Simulation summary

SiH3SiHSiH3 adsorbed on Ru/Si-terminated CsCl-type RuSi(110) precovered with 12.3 O per nm², 0.97 nm² cell; r²SCAN+rVV10//rev-vdW-DF2 (remark: the same calculation in rev-vdW-DF2 missed its lab check on clean surfaces; the surface itself rearranges; the layer rearranges into a lower form than its reference; the search may have missed a lower arrangement of the layer; may include a further rebuilding of the surface); formation energy relative to SiH₄(g) and H₂(g) -0.89 eV
Hf1 O4 Zr1 (space group P2₁, monoclinic), Liᵢ, ordered alloy; DD-RSH-CAM (remark: the carriers may be the host's own; a lower state may be missing; this method missed its lab check on levels); zero-phonon line (ZPL) for hole capture at q = 0 5.76 eV; relaxation energy E_rel (hole capture, initial charge 0) 1.11 eV; average phonon energy ⟨ħω⟩ for hole trapping at a defect of charge 0 69 meV; lower bound on the HR factor for hole capture at charge 0 16.3; classical energy barrier for hole capture by multiphonon emission at charge 0 4.84 eV; peak emission energy Eem for hole capture at charge 0 (if radiative) 4.64 eV
the aqueous oxidation of the Ge-H bond of Ge(SiH3)3-H (a cluster model of SiGe) by H2SO5, 3 further explicit waters, etchant at 1 mol/L, its parts already together, one-step oxidation; r²SCAN-D4/SMD//B3LYP-D4 (remark: this method missed its lab check; B3LYP-D4 and ωB97M-V disagree, so the saddle may be misplaced; ωB97M-V's barriers for Ge and SiGe are far above those from measured etch rates); Gibbs free energy of activation ΔG‡ at 25 °C for the greatest climb from the reactants or any previously reached minimum 63.0 kJ mol⁻¹; log10 of the Eyring rate constant per bond (s⁻¹) at 25 °C and 1 M preassociated etchant 1.8
low-density non-crystalline InGaZnO₄ (mass density 4.75 g/cm³), In atom (neighbours O at 2.06, 2.16 and 2.18 Å; H at 1.97 Å; nearest metal Zn at 2.80 Å; 1.59 Å from the defect) with the most spin in its sphere at an O vacancy holding one H (charge 0; as H on metal; the missing O was bonded to 2 In and 1 Zn; nearest metals In at 1.6 Å, Zn at 2.4 Å, In at 2.4 Å, Ga at 3.0 Å and In at 3.7 Å); LAK on r²SCAN geometries (remark: not checked against measurements; a learned potential made the glass; it may ionize in a larger cell; the isotropic part lacks core polarization; this form is never the stable one in HSE06); A_iso(¹¹⁵In) 2794 MHz; ¹¹⁵In hyperfine coupling tensor principal component (smallest in magnitude) 2707 MHz; A_mid(¹¹⁵In) (hyperfine principal value of intermediate magnitude) 2717 MHz; principal value of A(¹¹⁵In) with the largest magnitude 2959 MHz
gas-phase silylation Pt(CH₃)₂(COD) + SiH₂Cl₂ → Pt(SiHCl₂)(CH₃)(COD) + CH₄, cod: 1,5-cyclooctadiene; ωB97M-V//ωB97X-D3(BJ) (remark: not checked against measurements); enthalpy change of the reaction at 298 K -130.5 kJ mol⁻¹; Gibbs free energy of the products relative to the reactants at 100 °C and 1 bar -120.9 kJ mol⁻¹; Gibbs free energy of the products relative to the reactants at 200 °C and 1 bar -117.4 kJ mol⁻¹; Gibbs free energy of the products relative to the reactants at 300 °C and 1 bar -113.8 kJ mol⁻¹; Gibbs free energy of the products relative to the reactants at 400 °C and 1 bar -109.9 kJ mol⁻¹
zinc-blende GaAs (space group F-43m), B on Ga's site next to a vacancy of Ga, charge 0, spin 3/2, about Cs symmetry, nucleus: Ga with 4 As at 2.44 to 2.49 Å, 2.49 Å from the atom with the most spin, mean of 2 alike; HSE06 (remark: the ground state is unsure; the isotropic part lacks core polarization); principal value of A(⁶⁹Ga) closest to zero -14.5 MHz; middle principal value of A(⁶⁹Ga) by magnitude -18.9 MHz; ⁶⁹Ga A-tensor eigenvalue of largest magnitude -20.0 MHz
a-SiO₂ on rutile-phase SnO₂(101), mean line of the regular Si atoms inside the amorphous SiO2 in a stack; PBEsol on HSE06 geometries (remark: one small model of the interface; the frozen core made Si's shifts 12% too large in test molecules); standard deviation of the initial-state Si 2p core-level shift across atoms 0.18 eV
gaseous RuF3(OH), name: trifluoro(hydroxo)ruthenium; binary-encounter-Bethe (BEB) theory on Hartree-Fock orbitals with an ωB97M-V threshold (remark: not checked against measurements; its ionization threshold is unsure; a ground state's spin is unsure); total electron impact ionisation cross-section at 12 eV 0.00334 Å²
cubic diamond (C), S_{C}-S_{C} pair, charge state -1, Cs symmetry; PBEsol at r²SCAN's lattice; interatomic distance d_S–C from the defect S, averaged over 2 adjacent C atoms 1.657 angstrom
trigonal Al3 Ni2 (space group P3̄m1, trigonal), Re diffusion via vacancies, at a Ni lattice site with a paired Ni vacancy, rich limits bounded by the pure elements or by spontaneously forming vacancies, no competing compounds included; RPBE on r²SCAN geometries (remark: the same calculation in r2SCAN missed its lab check; diffusion in real samples may be far faster); activation energy of diffusion with equilibrium vacancies, Ni-rich 4.10 eV; activation energy of diffusion with equilibrium vacancies, Al-rich 2.62 eV
zinc-blende ZnS (space group F-43m), Ag on Zn's site next to Na on Zn's site, in its lowest form at each charge; DD-r²SCAN (remark: not checked against measurements); acceptor level (-/0) above Ev 0.88 eV; pressure coefficient of ε(0/-1) − EV -15 meV/GPa; linear pressure coefficient of E_CBM − ε(0/-1) 76 meV/GPa
bare Rh(111), band of the antisymmetric Rh-O stretch of O bonded to C and three Rh (mixed with the skeletal bend at Rh bonded to O and 9 Rh; the higher in wavenumber of 2 such; one mode per cell) at the reacting site before the step OMe* + H* → MeOH (earlier: MeOH dissociates at a bond to H), 1.0 nm² cell; PBEsol (remark: such values missed their lab check in r2SCAN+rVV10); harmonic vibrational wavenumber ν̃ 350 1/cm
β-Si₃N₄(0001) covered with NH₂ (6.0 nm⁻²) and NH (6.0 nm⁻²), band of the antisymmetric Si-N stretch of NH bonded to two Si (2 modes per cell) at the reacting site before the step N-H* + MoCl5 → N-MoCl4* + HCl, in-plane cell area of 1.5 nm²; rev-vdW-DF2 (remark: such values missed their lab check in r2SCAN+rVV10; less sure, as it couples to atoms that were held); intensity-weighted average harmonic wavenumber 924 1/cm
2H-AlN, v_{N}-Hf_{Al} pair, μ_tot(q = 0) = 2 μB, μ_tot(q = -1) = 1 μB; r2SCAN (remark: this method missed its lab check); acceptor level (-/0) above Ev 3.75 eV; acceptor level (-/0) below Ec 1.16 eV
a-InGaZnO (In:Ga:Zn = 2:1:2), O atom (bonded to 3 In and 1 Zn; 2.71 Å from the defect) at two interstitial H from a split H2 (charge 0; as one H on metal and a hydroxyl; the metals nearest to either H are In at 1.9 Å, Zn at 2.4 Å, Zn at 2.4 Å, Zn at 2.5 Å and Zn at 2.5 Å); LAK on r²SCAN geometries (remark: such values missed their lab check; a learned potential made the glass); ¹⁷O QCC (C_Q) 2.81 MHz
a-Al₂O₃ on a-SiO₂, O atom (bonded to 3 Al at 1.78 to 1.80 Å; 2.3 Å from the defect's centre; 2.8 Å into the amorphous Al2O3 from the interface) at an O vacancy (charge +1; spin moment 1 μB; 2.6 Å into the amorphous Al2O3 from the interface) in a stack; PBEsol ΔSCF on HSE06 geometries (remark: atoms' shifts narrowly missed their lab check; one small model of the interface; not converged with the cell's size); initial-state term of the O 1s XPS chemical shift, measured from the mean peak position within the amorphous Al₂O₃ layer of the model without the defect 1.37 eV
O vacancy near the a-SiO₂/monolayer-MoS₂ interface, 3.2 Å into the amorphous SiO2 from interface 1, total charge 0, reaction: Si-Si + H2O → Si-OH + H-Si; HISS (remark: one path at one site in one model; an end point may not be fully relaxed; may include a change elsewhere in the stack; the reactants have a lower arrangement; not checked against measurements); relative energy of the initial state (zero: separated neutral site and H₂O gas molecule) -0.25 eV
orthorhombic Si2 Zr1 (space group Cmcm, orthorhombic), Coᵢ; r2SCAN; Co Bader charge -1.28 e; atomic magnetic moment of cobalt 0 μB; V_rel 7.6 Å³; shortest Co-Si interatomic distance 2.20 angstrom
HCOOH(a) → COOH(a) + H(a) on the Mo(321) surface with a preadsorbed chlorine density of 7.2 atoms/nm², in-plane cell area 1.11 nm²; rev-vdW-DF2 (remark: not checked against measurements; the layer rearranges into a higher form than its reference, and a lower one may exist); reaction energy at infinite separation of the adsorbed species -0.56 eV
amorphous ternary oxide containing indium and zinc in a mole ratio of 1 to 1, O atom (bonded to 1 In and 3 Zn; 2.99 Å from the defect) at an O vacancy holding one H (charge +1; as H on metal; the missing O was bonded to 1 In and 2 Zn; nearest metals Zn at 1.7 Å, Zn at 1.9 Å, In at 2.2 Å, Zn at 3.3 Å and Zn at 3.5 Å); r2SCAN (remark: not checked against measurements; a learned potential made the glass; without the cell's charged background, about 0.2 eV higher per unit of positive charge; with the core hole its sign may differ); initial-state oxygen 1s core-electron binding energy minus its mean value in the film without defects 0.03 eV; initial-state ΔBE(O 1s) vs. the same atom without the defect 0.22 eV
an intermediate of the gas-phase ligand exchange Rh(C2H5)2Cl + Zn(C2H5)2 → Rh(C2H5)3 + Zn(C2H5)Cl, singlet, with both the old and the new bonds, off the path; r²SCAN-D4//ωB97X-D3(BJ) (remark: not checked against measurements); H_rel (298 K, separated reactants as zero) -80.5 kJ mol⁻¹
a-Al₂O₃ on a-In₃GaZn₂O₈, O atom (bonded to 3 Al at 1.79 to 1.94 Å; 4.3 Å from the defect's centre; 4.4 Å into the amorphous Al2O3 from the other interface) at an O vacancy (charge +2; 3.3 Å into the amorphous Al2O3 from the interface) in a stack; HSE06 (remark: one small model of the interface; includes a wider rearrangement of the stack); oxygen partial atomic charge (IAO scheme, ground state) -0.88 e
pristine Cu₂O (111) facet, surface O atom (bonded to 3 Cu, and to Al of the adsorbate; 0.4 Å below the adsorbate-free surface's top heavy atom) beside reacted AlMe3 (split into CH3Al (on O), CH3 (on O) and CH3CuO (with CuO from the slab, with no bond to the surface)), areal coverage of 0.81 per square nanometer; r²SCAN+rVV10 (remark: another termination may be more stable; the surface is metastable, as it has a lower form; includes a rearrangement of the slab; other products may be lower); smallest bond length d(O–Cu) 1.84 angstrom; largest bond length d(O–Cu) 2.18 angstrom; O–Al(ads) bond length 1.80 angstrom
Hf-site Zn in amorphous Hf₄₁Si₁₁N₄₈, avg. over sites; RPBE on r²SCAN geometries (remark: not checked against measurements; a learned potential made the glass; some hops differ from the host atom's; only 2 sites gave a value; sites were chosen for an easy hop of the host's atom); binding energy to a neighboring Hf vacancy (positive = attractive) -0.56 eV; activation energy offset from hafnium self-diffusion by vacancy hopping (migration energy difference minus vacancy binding energy) -1.16 eV
4H-SiC, Oᵢ-Mg_{Si} pair, 4H polytype, charge 0, on the C site with 4 Si at 1.88 to 1.90 Å and the Si site with 4 C at 1.88 to 1.89 Å, atom: O with 1 C at 1.32 Å, 1 Si at 1.67 Å and 1 Mg at 1.97 Å, part of the defect; r²SCAN ΔSCF (remark: such values missed their lab check; less sure, as charge may have moved towards the hole); O 1s core-level binding energy shift relative to substitutional O on the C site in charge state +2 -1.13 eV; final-state relaxation contribution to the O 1s BE shift (reference: O on the C sublattice at charge +2) 0.52 eV
gaseous SiMe2(NMe2)2, name: bis(dimethylamino)dimethylsilane; binary-encounter-Bethe (BEB) theory on G0W0 levels//ωB97X-D3(BJ) (remark: not checked against measurements); total electron impact ionisation cross-section at 10 eV 0.577 Å²; total electron impact ionisation cross-section at 12 eV 1.39 Å²; total electron impact ionisation cross-section at 15 eV 3.90 Å²; total electron impact ionisation cross-section at 20 eV 10.1 Å²; total electron impact ionisation cross-section at 30 eV 19.0 Å²; total electron impact ionisation cross-section at 50 eV 26.0 Å²
hexagonal Si2 Ta1 (space group P6₂22, hexagonal), Reᵢ; r2SCAN (remark: not checked against measurements); solution energy of Re relative to bulk Re 4.28 eV
the reaction Hf(HCl)Cp(NH)Cl2* → HfCp(NH)Cl2* + HCl* on Hf/N-terminated HfN(100); harmonic transition-state theory on RPBE//rev-vdW-DF2 (remark: an adsorbate's ring lies on the surface, and has nearly left its metal; the barrier may be far too high, as the path may not begin at the reactant's lowest pose; only an estimate, as no saddle converged; a reactant or product has no intact minimum); log10 of the forward rate coefficient in s⁻¹ at 200 °C 11.1; log10 of the forward rate coefficient in s⁻¹ at 300 °C 11.3; log10 of the forward rate coefficient in s⁻¹ at 400 °C 11.5
bixbyite In₂O₃ (space group Ia3̄, cubic), Sn_{In}-C_{O} pair, charge 0, spin 1/2, on the In site with 6 O at a mean 2.18 Å, about C1 symmetry, nucleus: In with 1 C at 2.15 Å and 5 O at 2.19 to 2.29 Å, 2.15 Å from the atom with the most spin; HSE06 (remark: the isotropic part lacks core polarization); ¹¹⁵In isotropic hyperfine constant -154 MHz; axial hyperfine parameter b for indium-115 (with A∥ = a + 2b) 6.48 MHz
β-Ga2O3 (space group C2/m), Sb on Ga's site, on the Ga site with 6 O neighbours at a mean 2.00 Å, net spin 0 μB at charge +2 and 1 μB at charge +1; HISS + one-dimensional multiphonon theory with HSE06 coupling (remark: one charge is never the lowest (negative U); from an extrapolated curve; near or past the s-wave limit, so it only shows fast capture; such values missed their lab check badly, and real capture can be far faster); direct multiphonon-emission cross section for conduction-band electron capture at 300 K, q = +2 1.1e-12 cm²
a shorted capacitor of polar (Pca21) ZrO2 (001) between W(110) electrodes, 8 cation planes thick, bcc W strained to fit the film, abrupt single-domain model, polarization counted from cubic fluorite, with 1/2 O removed for each outermost cation at its top interface, polarized toward the top interface, planes counted from the interface that the polarization points away from; r²SCAN+rVV10 (remark: not checked against measurements); N(EF) in cation plane 1 0.10 per eV per cation; N(EF) in cation plane 2 0.0064 per eV per cation; N(EF) in cation plane 3 0.00033 per eV per cation; N(EF) in cation plane 4 3.3e-05 per eV per cation; N(EF) in cation plane 5 0.00011 per eV per cation; N(EF) in cation plane 6 0.0016 per eV per cation
amorphous ternary oxide containing gallium and zinc in a mole ratio of 1 to 2, 13 O atoms (those within 4 Å of the defect) at an O vacancy holding one H (charge +1; as H on metal; the missing O was bonded to 4 Zn; nearest metals Zn at 1.7 Å, Zn at 2.0 Å, Zn at 2.2 Å, Zn at 2.7 Å and Zn at 3.2 Å); r2SCAN (remark: not checked against measurements; a learned potential made the glass; without the cell's charged background, about 0.2 eV higher per unit of positive charge); mean initial-state ΔEB(O 1s) relative to the same atoms with no defect 0.04 eV